[r²SCAN] an O vacancy in a stack of amorphous Al2O3 between TiN(001) electrodes with 5.2 more O per nm², 3.9 Å from the electrode's outer plane at interface 1, in the amorphous Al2O3, at a site bonded to 3 Al, 8.6×10¹³ per cm² (remark: one site in one model; not checked against measurements): E_form (EF = electrode Fermi level, μ referenced to molecular O2) = 4.46 eV, O scavenging energy, site to electrode interstitial (negative if favorable) = 5.96 eV, ΔE_scav for O from this site into a N vacancy already present in the electrode (< 0 favourable) = -0.40 eV, segregation energy of this site's O to the nearer interface (negative = segregation favored) = 2.22 eV
[r2SCAN+rVV10//rev-vdW-DF2] SiOC(CH3)(CHC(CH3)(O)) adsorbed on Ni(111) (remark: the same calculation in rev-vdW-DF2 missed its lab check): formation energy with CH4(g), H2O(g), SiH4(g) and H2(g) as reference species = 3.54 eV
[optB88-vdW//rev-vdW-DF2] SiClF3 on the Si-terminated (10-12) surface of NbSi2 (remark: the same calculation in rev-vdW-DF2 missed its lab check): adsorption energy E_ads (negative = bound) = -0.36 eV, formation energy with HF(g), SiH4(g), HCl(g) and H2(g) as reference species = -5.18 eV
[r2SCAN+rVV10] pseudomorphic Rh on monolayer h-BN, 2 monolayers: WF = 5.29 eV, shortest interfacial bond length to substrate N = 3.19 Å, Bader charge per atom in the first layer = 0.00 e, absolute Hirshfeld spin moment per atom of the top layer = 0.00 μB, d-band center of the top layer relative to the Fermi level = -2.34 eV
[HSE06] an N vacancy near the interface of SiO2 on the polar faces of GaN, 3.9 Å into the GaN from interface 1, the Ga face, (0001), of GaN against SiO2, at a site bonded to 4 Ga (remark: one site in one model; this method missed its lab check): ε(+1/0) − E_VBM, GaN = 2.89 eV, trap level (+1/0) below EC of GaN = 0.32 eV, (+1/0) charge transition level above the VBM of amorphous SiO2 = 3.92 eV, trap depth below the conduction band of amorphous SiO2, +1/0 transition = 3.56 eV, ε(0/-1) − E_VBM, GaN = 2.94 eV, trap level (0/-1) below EC of GaN = 0.27 eV
[LDA] lithium- and scandium-codoped wurtzite ZnO, with 25% and 25% of cation sites occupied, respectively, stress-free, Zn24Li12Sc12O48 SQS supercell, one configuration (remark: not checked against measurements): unit-cell parameter a = 3.335 Å, c lattice parameter = 4.661 Å
[LAK with a full core hole on r2SCAN geometries] non-crystalline In–Ga–Zn oxide with [In]:[Ga]:[Zn] = 3:1:1, O atom (neighbours Ga at 1.81 Å (which has 5 O), In at 2.13 Å (6 O), In at 2.18 Å (6 O)), quenched structure 1, no defects, broadening of 1 eV, energy axis shifted so the ZnO peak matches experiment (remark: not checked against measurements; a learned potential made the glass): X-ray absorption cross-section σ at O K-edge peak 1 of 2 = 1.26 Mb, σ_abs at O K-edge peak 2 of 2 = 0.81 Mb
[PBEsol] polar orthorhombic (Pca21) Hf0.5Zr0.5O2 with Y on 6.25% of the cation sites, compensating vacancies on 1.56% of the O sites and uncompensated vacancies on 3.12% of the O sites, stress-free, one quasi-random Hf15Zr15Y2O61 cell (remark: not checked against measurements): unit-cell parameter a = 5.251 Å, b-axis length = 5.047 Å, c lattice parameter = 5.069 Å
[optB88-vdW//rev-vdW-DF2] cyclo[CH2CH2CH2CHCH] adsorbed on Mo/Si-terminated tetragonal MoSi2(110) (remark: the same calculation in rev-vdW-DF2 missed its lab check on binding energies): harmonic Gibbs free energy of adsorption at 10 Pa and 200 °C = 0.23 eV, harmonic Gibbs free energy of adsorption at 10 Pa and 300 °C = 0.51 eV, harmonic Gibbs free energy of adsorption at 10 Pa and 400 °C = 0.80 eV
[rev-vdW-DF2] SnCl4 adsorbed on TiN(111), with a full layer of NH in the places of the next N, coverage 1.08 per nm², intact (remark: not checked against measurements; an idealized termination; at best metastable, as a reacted form is lower in r2SCAN+rVV10): adsorption energy (negative if bound) = -1.53 eV
[HSE06 on r2SCAN geometries] amorphous In-Ga-Zn oxide (In:Ga:Zn = 3:1:2), In atom (bonded to 5 O; 2.57 Å from the defect) at interstitial H (charge +1; as a hydroxyl; nearest metals Zn at 2.3 Å, Zn at 2.3 Å, In at 2.6 Å, In at 2.9 Å and In at 3.0 Å) (remark: such values missed their lab check, which had only other elements; a learned potential made the glass): ¹¹⁵In NMR quadrupolar coupling parameter C_Q = 272 MHz
[rev-vdW-DF2] hydroxylated α-cristobalite SiO2(101) with 4.9 OH/nm² as single silanols, ordered monolayer of the silanetriol C11H24O3Si (O-H* + R-Si(OH)3 → O-Si(OH)2R* + H2O, R = undec-10-enyl), molecular coverage 4.9 nm⁻², 2 per periodic cell (remark: not checked against measurements; the silanes aren't cross-linked): average reaction energy per adsorbate (uncoated surface and gas as reference, negative = favourable) = -1.46 eV, SAM formation energy per area vs the unfunctionalized surface and gas-phase precursor (favorable when negative) = -7.2 eV/nm²
[r2SCAN+rVV10] wurtzite GaN with Y on 33.3% of the cation sites, (0001) film at 0% biaxial strain, one quasi-random Ga32Y16N48 cell: average Bader charge of Ga = 1.61 e, average Bader charge of Y = 1.98 e, average Bader charge of N = -1.74 e
[r²SCAN] wurtzite AlN (P63mc), interstitial H next to interstitial N, charge 0, atom: N with 4 Al at 1.84 to 1.89 Å, 2.5 Å from the defect: ground-state Bader charge of N = -2.37 e, change in N Bader charge relative to the perfect crystal = 0.03 e
[PBEsol] monoclinic (P21/c) Hf0.5Zr0.5O2 with Sc on 6.25% of the cation sites and compensating vacancies on 1.56% of the O sites, clamped to the polar phase's (111) plane at +2% biaxial strain, in its own lowest orientation, one quasi-random Hf15Zr15Sc2O63 cell (remark: not checked against measurements): direction-averaged clamped-strain static permittivity = 20.3, clamped out-of-plane static dielectric constant, long axis tilted ~55° and 2-fold axis ~55° from the film normal, the normal lying within the obtuse angle = 20.6, direction-averaged optical permittivity = 5.24, smallest principal component of the clamped static dielectric tensor = 17.1, second-largest principal static permittivity at constant strain = 21.4, ε_max^S (static, largest principal value) = 22.5
[r2SCAN ΔSCF] HfZrO4 (Pc), Y on Hf's site next to a vacancy of O, polar orthorhombic phase, Hf and Zr in alternate (001) planes, charge +1, on the O site with 2 Hf at 2.04 to 2.13 Å and 1 Zr at 2.17 Å, atom: Y with 7 O at 2.18 to 2.89 Å, part of the defect (remark: such values missed their lab check, which had only other elements): Y 3d core-level shift with respect to Y_Hf in the -1 charge state = 0.80 eV, Y 3d initial-state CLS vs. Y_Hf (q = -1) = 0.87 eV, core-hole screening contribution to the Y 3d binding-energy shift with respect to substitutional Y_Hf with charge -1 = -0.07 eV